Task: estimate the ωB97X-D3(BJ) result for the homogeneous gas reaction MoO2Cl2 + BCl3 → MoO(BCl2O)Cl3 (addition route).
Answer: product B-Cl distance for the bond that was broken 3.40 Å, B–Cl Mayer bond order in the product (broken bond) 0.00, d(Mo–Cl) of the new bond in the product 2.28 Å, product Mayer bond order for the newly created Mo–Cl bond 1.11, d(B–O) of the new bond in the product 1.35 Å and product Mayer bond order for the newly created B–O bond 1.28

Task: estimate the HSE06 hybrid DFT result for a substitutional fluorine impurity (F_O) in an amorphous oxide of In and Zn in the atomic ratio 1:3 (at an O site originally bonded to Zn at 1.92 Å, Zn at 1.96 Å, Zn at 1.99 Å, Zn at 2.02 Å, Fermi level at the conduction band minimum, against ½F2 and ½O2) (remark: a learned potential made the glass; not checked against measurements; one site in one model; includes a lasting rearrangement of the glass).
Answer: formation energy in charge state +1 -1.63 eV and formation energy in charge state -1 1.09 eV

Task: estimate the r2SCAN meta-GGA result for an In atom (bonded to 5 O; 3.17 Å from the defect) at an O vacancy (charge 0; the missing O was bonded to 2 In, 1 Ga and 1 Zn; nearest metals In at 2.0 Å, In at 2.1 Å, Ga at 2.4 Å, Zn at 2.4 Å and In at 3.2 Å) in amorphous form of InGaZnO4 (remark: such values missed their lab check, which had only other elements; a learned potential made the glass).
Answer: ¹¹⁵In NMR quadrupolar coupling parameter C_Q -216 MHz and quadrupolar asymmetry 0.86

Task: estimate the HISS result for Pt on Ge's site in diamond-cubic Ge (Fd-3m) (net spin 1 μB at charge -1 and 0 μB at charge -2) (remark: the spin is unsure; the carrier changes its orbital on the way; from an extrapolated curve; such barriers missed their lab check, and real ones can be far lower).
Answer: classical barrier to hole trapping by the defect in charge state -2, from configuration-coordinate curves 0.65 eV

Q: What does r2SCAN meta-GGA give for Al on Zr's site in monoclinic ZrO2 (P21/c) (net spin 1 μB at charge 0 and 0 μB at charge -1) (remark: the same atoms are lower as another defect)?
A: The total mass-weighted distortion ΔQ (0/-1) is 2.23 amu^½ Å and the largest single-atom relaxation between charge states 0 and -1 is 0.16 Å.

Task: estimate the PBE0-D4//rev-vdW-DF2 result for solid Ta(C2H6NO)2(NMe2)3 (C2H6NO has SMILES CN(C)[O-]) (molecular crystal, space group P21/c, 4 formula units per primitive cell) (remark: the same calculation in rev-vdW-DF2 missed its lab check on differences between like compounds).
Answer: static sublimation energy without vibrational contributions 88.0 kJ mol⁻¹, enthalpy of sublimation at 298 K, estimated as the static sublimation energy minus 2RT 83.0 kJ mol⁻¹ and D4 dispersion correction to the static sublimation energy 90.1 kJ mol⁻¹

Task: estimate the ωB97X-D3(BJ) result for the post-reaction complex of the ligand exchange ZnCl2 + Al(CH3)3 → Zn(CH3)Cl + Al(CH3)2Cl in the gas phase (singlet).
Answer: Zn–Cl distance (bond broken in the reaction) 2.32 Å, MBO(Zn–Cl) for the bond broken during the reaction 0.56, Al–C distance (bond broken in the reaction) 5.15 Å, MBO(Al–C) for the bond broken during the reaction 0.00, r_Zn–C (bond formed during the reaction) 1.95 Å and Mayer bond index of the Zn-C bond that the reaction creates 1.10

Task: estimate the HISS result for the Mn_Hf defect in ordered Hf0.5Zr0.5O2 (#7) (net spin 4 μB at charge -1 and 5 μB at charge -2) (remark: such values missed their lab check).
Answer: Franck–Condon energy EFC in final charge state -1, from the ground-state geometry of initial charge state -2 1.55 eV, Huang–Rhys factor on the q = -1 potential energy surface, starting from the q = -2 structure 34, energy of the effective phonon mode at charge -1, 1D configuration coordinate for the -1/-2 transition 41 meV, Franck–Condon energy EFC in final charge state -2, from the ground-state geometry of initial charge state -1 1.71 eV, Huang–Rhys factor on the q = -2 potential energy surface, starting from the q = -1 structure 43 and energy of the effective phonon mode at charge -2, 1D configuration coordinate for the -1/-2 transition 36 meV

Q: What does r²SCAN with semicore states give for an O atom (bonded to 3 In and 1 Ga at 1.93 to 2.57 Å) in amorphous In-Ga-O with In:Ga = 1:1 (defect-free, quenched sample 2) (remark: such values missed their lab check; a learned potential made the glass)?
A: The C_Q (e²qQ/h) of ¹⁷O is -2.77 MHz.

Task: estimate the r²SCAN-D4//ωB97X-D3(BJ) result for the gas-phase dissociative electron attachment e⁻ + AlMe3(py) → AlMe3⁻ + pyridine (py: pyridine) (remark: not checked against measurements).
Answer: thermochemical reaction threshold ΔE(0 K) 1.08 eV

Task: estimate the PBE0-D3(BJ) on r²SCAN+rVV10 geometries result for the reaction Ga-O + H2O → Ga-OH + H-O of one molecule with one Ga-O bond in amorphous Ga2O3 network (at one 1.82 Å bond picked as typical, with the attacked Ga bonded to 4 O, and the leaving O to 3 Ga at angles of 119° and 133° to the bond) (remark: a learned potential made the glass; the attacked bond doesn't fully break).
Answer: calculated supercell bandgap at the Γ point in the transition state 4.38 eV and calculated Γ-point band gap of the product supercell 4.38 eV

Task: estimate the a collision-limit estimate on ωB97M-V//PBE0-D3(BJ) result for the gas-phase reaction CHF3 → CHF2 + F (remark: not checked against measurements).
Answer: log10 of an upper bound on the high-pressure rate constant in s⁻¹ at 200 °C -40.4, log10 of an upper bound on the high-pressure rate constant in s⁻¹ at 300 °C -30.1 and log10 of an upper bound on the high-pressure rate constant in s⁻¹ at 400 °C -23.0

Q: What does optB88-vdW//rev-vdW-DF2 give for the elementary step SiI2CH3* + * → CH3* + SiI2* on tetragonal MoSi2(112) with Si termination (remark: not checked against measurements; a pose with a barely broken bond is lower)?
A: The ΔEr (each adsorbed species calculated separately) is -0.16 eV.

Q: What does RPBE//rev-vdW-DF2 give for the reaction CH2CNCH2* → CH2CN* + CH2* on Cu(111)?
A: The transition-state energy relative to the adsorbed reactant is 1.28 eV.

Q: What does PBEsol on r²SCAN geometries give for Ir on Ta's site in amorphous TaC (mean over sites) (remark: not checked against measurements; a learned potential made the glass)?
A: The E_f of the substitutional defect relative to bulk Ir and bulk Ta is 2.03 eV.

Task: estimate the transition-state theory on optB88-vdW//r²SCAN+rVV10 result for the reaction RuO3(OH)* + H2 → RuHO2(OH)2* on amorphous HfO2 with 6.7 OH per nm², carrying the product of O-H* + RuO4 → O-RuO3(OH)* (1.19 nm² cell, gas at 10 Pa) (remark: not checked against measurements; its electronic state is in doubt; one patch of a glass that a learned potential made; other bonds change too; the product can fall back, so it assumes a further step that takes 1 s; with estimated vibrations).
Answer: log10(net TOF / s⁻¹) at 150 °C, without competing reactions -19.0, log10(net TOF / s⁻¹) at 250 °C, without competing reactions -14.8, log10(net TOF / s⁻¹) at 350 °C, without competing reactions -12.0 and log10(net TOF / s⁻¹) at 450 °C, without competing reactions -10.7